DFT results

Ta8Au [I4/mmm]; r²SCAN; V/N: 17.9 Å³/atom
LaScSe3 [P21/m]; GGA-PBEsol; V/N: 26.1 Å³/atom
FeSeF [P3m1]; rev-vdW-DF2; V/N: 15.9 Å³/atom
LuCu2Si2 [I4/mmm]; r2SCAN+SOC; V/N: 15.0 Å³/atom